[HSE03] arsenic triselenide (As2Se3) (C2/m), ultrathin sheet, 4 monolayers: CBM depth below vacuum = 4.4 eV